Simulation summary

Crystal; Symmetry; System; Method; Result
Ru2Ir2Co; Immm, No. 71; -; PBEsol+DMFT; "largest persistent d-electron local moment in the paramagnet 0.413 μB; largest unscreened (instantaneous) d-shell local moment 1.571 μB; effective mass enhancement 1.347"
Ru2Co3Ni2; Cm, No. 8; neutral nickel vacancy (next to 6 Co, 2 Ni and 4 Ru), supercell of 28 atoms; PBEsol+DMFT; "largest persistent d-electron local moment in the paramagnet 0.782 μB; largest unscreened (instantaneous) d-shell local moment 1.628 μB"
HfZr3Ru4Co16; P-43m, No. 215; -; PBEsol+DMFT; "largest persistent d-electron local moment in the paramagnet 0.626 μB; largest unscreened (instantaneous) d-shell local moment 1.573 μB; effective mass enhancement 1.819"
D022 VAl3; I4/mmm; -; PBEsol+DMFT; "largest persistent d-electron local moment in the paramagnet 0.163 μB; largest unscreened (instantaneous) d-shell local moment 1.845 μB"
alpha-copper(II) orthovanadate; P-1, No. 2; tin-for-vanadium substitution, 1 out of 4; PBEsol+DMFT; "largest persistent d-electron local moment in the paramagnet 0.832 μB; largest unscreened (instantaneous) d-shell local moment 0.962 μB"
Cu3AlS4; I-42m; -; PBEsol+DMFT; "largest persistent d-electron local moment in the paramagnet 0.038 μB; largest unscreened (instantaneous) d-shell local moment 0.486 μB"
Co2AgAl4; R3m; -; PBEsol+DMFT; "largest persistent d-electron local moment in the paramagnet 0.423 μB; largest unscreened (instantaneous) d-shell local moment 1.449 μB"
Ag2CrGaF8(0 1 0); Cmmm, No. 65; thickness t = 7.6 Å; PBEsol+DMFT; "largest persistent d-electron local moment in the paramagnet 2.942 μB; largest unscreened (instantaneous) d-shell local moment 3.022 μB"
SmCoGe; -; (100)-cut slab, thickness ~11 Å, Si replacing the outermost Ge atoms; PBEsol+DMFT; "largest persistent d-electron local moment in the paramagnet 0.190 μB; largest unscreened (instantaneous) d-shell local moment 1.452 μB; effective mass enhancement 1.243"
V2IrTe6; C2/m; -; PBEsol+DMFT; "largest persistent d-electron local moment in the paramagnet 2.093 μB; largest unscreened (instantaneous) d-shell local moment 2.608 μB"
9R perovskite barium metasilicate; -; nickel-for-silicon substitution (site 1 of 2), dopant: Ni, 8.33%; PBEsol+DMFT; "largest persistent d-electron local moment in the paramagnet 0.016 μB; largest unscreened (instantaneous) d-shell local moment 1.164 μB"
HfSe3; P21/m; V substituting for Hf, 1 in 8; PBEsol+DMFT; "largest persistent d-electron local moment in the paramagnet 1.211 μB; largest unscreened (instantaneous) d-shell local moment 2.006 μB"
strontium hafnium oxide; Pnma, No. 62; titanium-for-strontium substitution, 1 out of 8; PBEsol+DMFT; "largest persistent d-electron local moment in the paramagnet 1.931 μB; largest unscreened (instantaneous) d-shell local moment 2.026 μB"
Fe3Ga; Pm-3n, No. 223; neutral iron-on-gallium antisite defect, supercell of 32 atoms; PBEsol+DMFT; "largest persistent d-electron local moment in the paramagnet 1.775 μB; largest unscreened (instantaneous) d-shell local moment 2.358 μB"
Cs2KTiF6; Fm-3m, No. 225; -; PBEsol+DMFT; "largest persistent d-electron local moment in the paramagnet 0.973 μB; largest unscreened (instantaneous) d-shell local moment 1.206 μB"
VMnFeCo(1 1 0); F-43m, No. 216; thickness t = 6.0 Å; PBEsol+DMFT; "largest persistent d-electron local moment in the paramagnet 3.400 μB; largest unscreened (instantaneous) d-shell local moment 3.593 μB"